## near-interface C dangling bond backed by three Si, SiO2 on the polar faces of 4H-SiC, model 2, 0.8 Å into the 4H-SiC from interface 2, the C face, (000-1), of 4H-SiC against SiO2, total charge 0, reaction: C• + H2 → C-H + H
LC-ωPBE + transition-state theory with a kT/h prefactor results
remark: one path at one site in one model; the same calculation in HSE06 missed its lab check
log₁₀ of the forward reaction rate (s⁻¹) including zero-point energy at 125 °C: 0.7
log₁₀ of the forward reaction rate (s⁻¹) including zero-point energy at 400 °C: 5.9
log10 of the ZPE-corrected reverse rate constant in s⁻¹ at 125 °C: 1.2
log10 of the ZPE-corrected reverse rate constant in s⁻¹ at 400 °C: 6.2

## Si dangling bond back-bonded to three Si atoms near the interface of a Si(001)/SiO2/HfO2 stack, 0.6 Å into the Si from interface 4, the lower (001) face of Si against SiO2, total charge 0, reaction: Si• + NH3 → Si-NH2 + H
RPBE + transition-state theory with a kT/h prefactor results
remark: one path at one site in one model; the released atom ends up bonded, not free; the bonds that change differ from those named; not checked against measurements
log₁₀ of the forward reaction rate (s⁻¹) including zero-point energy at 125 °C: -1.4
log₁₀ of the forward reaction rate (s⁻¹) including zero-point energy at 400 °C: 4.7

## oxygen atom at a regular site near the amorphous Al2O3/amorphous InGaZnO4 interface, 2.0 Å into the amorphous Al2O3 from interface 2, total charge +1, reaction: O-H → H on another O, sought towards the channel's middle
r²SCAN + transition-state theory with a kT/h prefactor results
remark: one path at one site in one model; not checked against measurements
log₁₀ of the forward reaction rate (s⁻¹) including zero-point energy at 125 °C: 10.1
log₁₀ of the forward reaction rate (s⁻¹) including zero-point energy at 400 °C: 11.5

## SiO2/Si0.75Ge0.25(001) strained to Si, Si dangling bond (backed by two Si and one Ge, a model of the Pb1 centre) near the interface, 1.0 Å into the Si0.75Ge0.25 from interface 1, total charge 0, reaction: Si-H + H2O → Si-OH + H2
HSE06 + transition-state theory with a kT/h prefactor results
remark: one path at one site in one model; not checked against measurements
log₁₀ of the forward reaction rate (s⁻¹) including zero-point energy at 125 °C: -12.5
log₁₀ of the forward reaction rate (s⁻¹) including zero-point energy at 400 °C: -1.9

## oxygen atom at a regular site near the amorphous SiO2/amorphous InGaZnO4 interface, 3.2 Å into the amorphous SiO2 from interface 1, total charge +1, reaction: O-H → H on another O, sought towards the channel's middle
r²SCAN + transition-state theory with a kT/h prefactor results
remark: one path at one site in one model; may include a change elsewhere in the stack; not checked against measurements
log₁₀ of the forward reaction rate (s⁻¹) including zero-point energy at 125 °C: 5.3
log₁₀ of the forward reaction rate (s⁻¹) including zero-point energy at 400 °C: 8.6
log10 of the ZPE-corrected reverse rate constant in s⁻¹ at 125 °C: -9.5
log10 of the ZPE-corrected reverse rate constant in s⁻¹ at 400 °C: -0.1

## Si dangling bond back-bonded to two Si and one O near the SiO2/Si(001) interface, 1.2 Å into the Si from interface 1, total charge -1, reaction: Si-H → H in one of that atom's back bonds
HSE06 + transition-state theory with a kT/h prefactor results
remark: one path at one site in one model; a carrier stays in the bands, so the reacting atoms have another charge; this method missed its lab check
log₁₀ of the forward reaction rate (s⁻¹) including zero-point energy at 125 °C: -12.7
log₁₀ of the forward reaction rate (s⁻¹) including zero-point energy at 400 °C: -2.0

## V_O near the a-Al2O3/bixbyite-In2O3(001) interface, 5.1 Å into the amorphous Al2O3 from interface 2, total charge +1, reaction: H in the O vacancy → the vacancy + H on a nearby anion
HISS + transition-state theory with a kT/h prefactor results
remark: one path at one site in one model; not checked against measurements
log₁₀ of the forward reaction rate (s⁻¹) including zero-point energy at 125 °C: -21.7
log₁₀ of the forward reaction rate (s⁻¹) including zero-point energy at 400 °C: -7.3

## near-interface N dangling bond back-bonded to three Ga for Si3N4 on polar GaN faces, 1.0 Å into the GaN from interface 2, the N face, (000-1), of GaN against Si3N4, total charge 0, reaction: among the atoms of N• + H2, a step that breaks N-Si and forms N-H and Si-N
LC-ωPBE + transition-state theory with a kT/h prefactor results
remark: one path at one site in one model; a more direct path may be much lower; the dangling bond's spin starts on another atom; not checked against measurements
log₁₀ of the forward reaction rate (s⁻¹) including zero-point energy at 125 °C: -0.7
log₁₀ of the forward reaction rate (s⁻¹) including zero-point energy at 400 °C: 5.1

## host Hf-O bond close to the interface of an amorphous HfO2 film on amorphous InGaZnO4, 1.5 Å into the amorphous HfO2 from interface 2, total charge 0, reaction: Hf-O + H2 → Hf-H + H-O
r²SCAN+rVV10 + transition-state theory with a kT/h prefactor results
remark: one path at one site in one model; more than one step, with one saddle converged; not checked against measurements
log₁₀ of the forward reaction rate (s⁻¹) including zero-point energy at 125 °C: 2.2
log₁₀ of the forward reaction rate (s⁻¹) including zero-point energy at 400 °C: 6.8
log10 of the ZPE-corrected reverse rate constant in s⁻¹ at 125 °C: 8.6
log10 of the ZPE-corrected reverse rate constant in s⁻¹ at 400 °C: 10.6

## an O vacancy near the interface of amorphous Al2O3 on amorphous InGa3Zn2O8, 2.3 Å into the amorphous InGa3Zn2O8 from interface 2, total charge +1, reaction: H in the O vacancy → the vacancy + H on a nearby anion
r²SCAN + transition-state theory with a kT/h prefactor results
remark: one path at one site in one model; not checked against measurements
log₁₀ of the forward reaction rate (s⁻¹) including zero-point energy at 125 °C: -1.8
log₁₀ of the forward reaction rate (s⁻¹) including zero-point energy at 400 °C: 4.5

## oxygen vacancy near the a-HfO2/a-InGaZn4O7 interface, 6.7 Å into the amorphous InGaZn4O7 from interface 1, total charge +2, reaction: H in the O vacancy + H on a nearby anion → the vacancy + H2
HISS + transition-state theory with a kT/h prefactor results
remark: one path at one site in one model; the reactants have a lower arrangement; not checked against measurements
log₁₀ of the forward reaction rate (s⁻¹) including zero-point energy at 125 °C: 6.3
log₁₀ of the forward reaction rate (s⁻¹) including zero-point energy at 400 °C: 9.2

## unsaturated Si bond (backing atoms Ge, Ge, Si) in the vicinity of the boundary between HfO2/SiO2 and Si0.75Ge0.25(001) constrained to the Si in-plane lattice parameter, 0.6 Å into the Si0.75Ge0.25 from interface 4, the lower (001) face of Si0.75Ge0.25 against SiO2, total charge 0, reaction: Si-H + H′2 → Si-H′ + HH′
HSE06 + transition-state theory with a kT/h prefactor results
remark: one path at one site in one model; more than one step, with one saddle converged; this method missed its lab check
log₁₀ of the forward reaction rate (s⁻¹) including zero-point energy at 125 °C: -21.2
log₁₀ of the forward reaction rate (s⁻¹) including zero-point energy at 400 °C: -7.1
log10 of the ZPE-corrected reverse rate constant in s⁻¹ at 125 °C: -21.2
log10 of the ZPE-corrected reverse rate constant in s⁻¹ at 400 °C: -7.1

## Si2N2O on Si(001), Si dangling bond (backed by three Si, a centre of the Pb family) near the interface, 0.8 Å into the Si from interface 1, total charge +1, reaction: among the atoms of Si-H + H in a bond of the channel, a step that breaks Si-H and forms Si-Si and H-H
r²SCAN + transition-state theory with a kT/h prefactor results
remark: one path at one site in one model; a more direct path may be much lower; the same calculation in HSE06 missed its lab check
log₁₀ of the forward reaction rate (s⁻¹) including zero-point energy at 125 °C: -1.2
log₁₀ of the forward reaction rate (s⁻¹) including zero-point energy at 400 °C: 4.8
log10 of the ZPE-corrected reverse rate constant in s⁻¹ at 125 °C: 6.9
log10 of the ZPE-corrected reverse rate constant in s⁻¹ at 400 °C: 9.6

## an O vacancy near the interface of amorphous Al2O3 on amorphous In3GaZn2O8, 2.1 Å into the amorphous Al2O3 from interface 2, total charge +1, reaction: H in the O vacancy → the vacancy + H on a nearby anion
r²SCAN + transition-state theory with a kT/h prefactor results
remark: one path at one site in one model; not checked against measurements
log₁₀ of the forward reaction rate (s⁻¹) including zero-point energy at 125 °C: -25.5
log₁₀ of the forward reaction rate (s⁻¹) including zero-point energy at 400 °C: -9.6

## regular O atom near the interface of amorphous Al2O3 on ZnO(11-20), 3.5 Å into the amorphous Al2O3 from interface 2, total charge +1, reaction: O-H → H on another O, sought towards the channel's middle
HSE06 + transition-state theory with a kT/h prefactor results
remark: one path at one site in one model; the bonds that change differ from those named; not checked against measurements
log₁₀ of the forward reaction rate (s⁻¹) including zero-point energy at 125 °C: 10.9
log₁₀ of the forward reaction rate (s⁻¹) including zero-point energy at 400 °C: 12.0
log10 of the ZPE-corrected reverse rate constant in s⁻¹ at 125 °C: 2.6
log10 of the ZPE-corrected reverse rate constant in s⁻¹ at 400 °C: 7.1

## host Zn-O bond close to the interface of an amorphous Al2O3 film on amorphous InGaZn4O7, 0.1 Å into the amorphous InGaZn4O7 from interface 2, total charge 0, reaction: Zn-O + H2O → Zn-OH + H-O
RPBE + transition-state theory with a kT/h prefactor results
remark: one path at one site in one model; the bonds that change differ from those named; an end point may not be fully relaxed; more than one step, with one saddle converged; not checked against measurements
log₁₀ of the forward reaction rate (s⁻¹) including zero-point energy at 125 °C: -6.9
log₁₀ of the forward reaction rate (s⁻¹) including zero-point energy at 400 °C: 1.4

## a regular Ga-O bond near the interface of amorphous Al2O3 on β-Ga2O3(-201), 1.8 Å into the β-Ga2O3 from interface 1, total charge 0, reaction: Ga-O + H2 → Ga-H + H-O
HSE06 + transition-state theory with a kT/h prefactor results
remark: one path at one site in one model; the reactants have a lower arrangement; not checked against measurements
log₁₀ of the forward reaction rate (s⁻¹) including zero-point energy at 125 °C: -0.9
log₁₀ of the forward reaction rate (s⁻¹) including zero-point energy at 400 °C: 5.0

## oxygen atom at a regular site near the amorphous HfO2/amorphous In3GaZn2O8 interface, 0.1 Å into the amorphous HfO2 from interface 2, total charge +1, reaction: O-H → H on another O, sought towards the channel's middle
HISS + transition-state theory with a kT/h prefactor results
remark: one path at one site in one model; an end point may not be fully relaxed; may include a change elsewhere in the stack; not checked against measurements
log₁₀ of the forward reaction rate (s⁻¹) including zero-point energy at 125 °C: 10.1
log₁₀ of the forward reaction rate (s⁻¹) including zero-point energy at 400 °C: 11.5
log10 of the ZPE-corrected reverse rate constant in s⁻¹ at 125 °C: 2.1
log10 of the ZPE-corrected reverse rate constant in s⁻¹ at 400 °C: 6.7

## interface between Si4O5N2 and Si(001), Si dangling bond (backed by three Si, a centre of the Pb family) near the interface, 0.9 Å into the Si from interface 1, total charge 0, reaction: Si-H + H′2 → Si-H′ + HH′
HSE06 + transition-state theory with a kT/h prefactor results
remark: one path at one site in one model; this method missed its lab check
log₁₀ of the forward reaction rate (s⁻¹) including zero-point energy at 125 °C: -11.1
log₁₀ of the forward reaction rate (s⁻¹) including zero-point energy at 400 °C: -1.1
log10 of the ZPE-corrected reverse rate constant in s⁻¹ at 125 °C: -10.1
log10 of the ZPE-corrected reverse rate constant in s⁻¹ at 400 °C: -0.5

## a Ge dangling bond (backed by two Ge and one O) near the interface of SiO2 on Ge(001), 0.6 Å into the Ge from interface 1, total charge 0, reaction: Ge-H → bare Ge + H in a nearby bond
r²SCAN + transition-state theory with a kT/h prefactor results
remark: one path at one site in one model; not checked against measurements
log₁₀ of the forward reaction rate (s⁻¹) including zero-point energy at 125 °C: -9.5
log₁₀ of the forward reaction rate (s⁻¹) including zero-point energy at 400 °C: -0.1
log10 of the ZPE-corrected reverse rate constant in s⁻¹ at 125 °C: 5.9
log10 of the ZPE-corrected reverse rate constant in s⁻¹ at 400 °C: 9.0

## V_O defect in the interface region of Al2O3 on Al0.25Ga0.75N(0001), 0.8 Å into the amorphous Al2O3 from interface 1, the Ga face, (0001), of Al0.25Ga0.75N against Al2O3, total charge +1, reaction: H in the O vacancy → the vacancy + H on a nearby anion
r²SCAN + transition-state theory with a kT/h prefactor results
remark: one path at one site in one model; not checked against measurements
log₁₀ of the forward reaction rate (s⁻¹) including zero-point energy at 125 °C: -11.5
log₁₀ of the forward reaction rate (s⁻¹) including zero-point energy at 400 °C: -1.3
log10 of the ZPE-corrected reverse rate constant in s⁻¹ at 125 °C: 7.5
log10 of the ZPE-corrected reverse rate constant in s⁻¹ at 400 °C: 9.9

## host Zr-O bond close to the interface of an amorphous ZrO2 film on amorphous SiO2, 2.1 Å into the amorphous ZrO2 from interface 1, total charge 0, reaction: Zr-O + H2 → Zr-H + H-O
HISS + transition-state theory with a kT/h prefactor results
remark: one path at one site in one model; not checked against measurements
log₁₀ of the forward reaction rate (s⁻¹) including zero-point energy at 125 °C: -16.7
log₁₀ of the forward reaction rate (s⁻¹) including zero-point energy at 400 °C: -4.4
log10 of the ZPE-corrected reverse rate constant in s⁻¹ at 125 °C: 9.7
log10 of the ZPE-corrected reverse rate constant in s⁻¹ at 400 °C: 11.2

## an O vacancy near the interface of monoclinic HfO2(001) on amorphous SiO2, 0.6 Å into the amorphous SiO2 from interface 1, total charge +1, reaction: H in the O vacancy → the vacancy + H on a nearby anion
r²SCAN + transition-state theory with a kT/h prefactor results
remark: one path at one site in one model; not checked against measurements
log₁₀ of the forward reaction rate (s⁻¹) including zero-point energy at 125 °C: -14.5
log₁₀ of the forward reaction rate (s⁻¹) including zero-point energy at 400 °C: -3.1
log10 of the ZPE-corrected reverse rate constant in s⁻¹ at 125 °C: 3.9
log10 of the ZPE-corrected reverse rate constant in s⁻¹ at 400 °C: 7.8

## a regular Hf-O bond near the interface of amorphous HfO2 on monolayer WSe2, 2.4 Å into the amorphous HfO2 from interface 1, total charge 0, reaction: Hf-O + H2O → Hf-OH + H-O
HISS + transition-state theory with a kT/h prefactor results
remark: one path at one site in one model; not checked against measurements
log₁₀ of the forward reaction rate (s⁻¹) including zero-point energy at 125 °C: 0.2
log₁₀ of the forward reaction rate (s⁻¹) including zero-point energy at 400 °C: 5.6

## dangling bond on a Ge atom back-bonded to two Ge and one Si, near the interface between SiO2 and unstrained Si0.25Ge0.75(001), 0.5 Å into the Si0.25Ge0.75 from interface 2, total charge 0, reaction: Ge• + H2 → Ge-H + H
r²SCAN+rVV10 + transition-state theory with a kT/h prefactor results
remark: one path at one site in one model; the released atom ends up bonded, not free; more than one step, with one saddle converged; the same calculation in HSE06 missed its lab check
log₁₀ of the forward reaction rate (s⁻¹) including zero-point energy at 125 °C: -4.0
log₁₀ of the forward reaction rate (s⁻¹) including zero-point energy at 400 °C: 3.1

## O vacancy close to the Ge(001)/Al2O3 interface, 0.4 Å into the amorphous Al2O3 from interface 1, the upper (001) face of Ge against Al2O3, total charge 0, reaction: among the atoms of the O vacancy + H2, a step that breaks Ge-H, Ge-H and Al-O and forms Ge-H, Ge-H, Ge-O, O-Al, Al-O and Al-H
RPBE + transition-state theory with a kT/h prefactor results
remark: one path at one site in one model; a more direct path may be much lower; not checked against measurements
log₁₀ of the forward reaction rate (s⁻¹) including zero-point energy at 125 °C: 4.3
log₁₀ of the forward reaction rate (s⁻¹) including zero-point energy at 400 °C: 8.1
log10 of the ZPE-corrected reverse rate constant in s⁻¹ at 125 °C: 6.1
log10 of the ZPE-corrected reverse rate constant in s⁻¹ at 400 °C: 9.1

## Ge DB backed by three O atoms near the Ge(001)/GeO2 interface, 3.7 Å into the amorphous GeO2 from interface 2, total charge 0, reaction: Ge-H → bare Ge + H on a nearby anion
RPBE + transition-state theory with a kT/h prefactor results
remark: one path at one site in one model; not checked against measurements
log₁₀ of the forward reaction rate (s⁻¹) including zero-point energy at 125 °C: 4.2
log₁₀ of the forward reaction rate (s⁻¹) including zero-point energy at 400 °C: 8.0

## regular arsenic-arsenic bond near the interface of Al2O3 with the arsenic-terminated (001) face of In0.5Ga0.5As, 1.2 Å into the In0.5Ga0.5As from interface 1, the upper As-terminated (001) face of In0.5Ga0.5As against Al2O3, total charge 0, reaction: among the atoms of As-As + H2, a step that breaks As-As and H-H and forms As-H and As-H
HISS + transition-state theory with a kT/h prefactor results
remark: one path at one site in one model; a more direct path may be much lower; not checked against measurements
log₁₀ of the forward reaction rate (s⁻¹) including zero-point energy at 125 °C: -1.2
log₁₀ of the forward reaction rate (s⁻¹) including zero-point energy at 400 °C: 4.8
log10 of the ZPE-corrected reverse rate constant in s⁻¹ at 125 °C: 3.5
log10 of the ZPE-corrected reverse rate constant in s⁻¹ at 400 °C: 7.6

## V_N near the interfaces of Si3N4 on polar-terminated Al0.25Ga0.75N, 1.2 Å into the amorphous Si3N4 from interface 1, the metal face, (0001), of Al0.25Ga0.75N against Si3N4, total charge +2, reaction: H in the N vacancy → the vacancy + H on a nearby anion
r²SCAN + transition-state theory with a kT/h prefactor results
remark: one path at one site in one model; a higher saddle may be missing; more than one step, with one saddle converged; not checked against measurements
log₁₀ of the forward reaction rate (s⁻¹) including zero-point energy at 125 °C: -19.9
log₁₀ of the forward reaction rate (s⁻¹) including zero-point energy at 400 °C: -6.2

## an O vacancy near the interface of amorphous HfO2 on amorphous In2O3, 2.4 Å into the amorphous In2O3 from interface 1, total charge +2, reaction: H in the O vacancy + H on a nearby anion → the vacancy + H2
r²SCAN + transition-state theory with a kT/h prefactor results
remark: one path at one site in one model; may include a change elsewhere in the stack; the reactants have a lower arrangement; not checked against measurements
log₁₀ of the forward reaction rate (s⁻¹) including zero-point energy at 125 °C: -0.9
log₁₀ of the forward reaction rate (s⁻¹) including zero-point energy at 400 °C: 5.0

## threefold-coordinated Ga atom with one dangling bond and three N neighbours, near the interface between Al2SiO5 and GaN(0001), 0.9 Å into the GaN from interface 1, the Ga face, (0001), of GaN against Al2SiO5, total charge 0, reaction: Ga• + H2 → Ga-H + H
LC-ωPBE + transition-state theory with a kT/h prefactor results
remark: one path at one site in one model; the released atom ends up bonded, not free; not checked against measurements
log₁₀ of the forward reaction rate (s⁻¹) including zero-point energy at 125 °C: 8.5
log₁₀ of the forward reaction rate (s⁻¹) including zero-point energy at 400 °C: 10.5

## an N dangling bond (backed by three Ga) near the interface of SiO2 on the polar faces of GaN, 0.8 Å into the GaN from interface 2, the N face, (000-1), of GaN against SiO2, total charge 0, reaction: N• + H2 → N-H + H
HSE06 + transition-state theory with a kT/h prefactor results
remark: one path at one site in one model; a higher saddle may be missing; not checked against measurements
log₁₀ of the forward reaction rate (s⁻¹) including zero-point energy at 125 °C: 3.9
log₁₀ of the forward reaction rate (s⁻¹) including zero-point energy at 400 °C: 7.8
log10 of the ZPE-corrected reverse rate constant in s⁻¹ at 125 °C: -1.7
log10 of the ZPE-corrected reverse rate constant in s⁻¹ at 400 °C: 4.5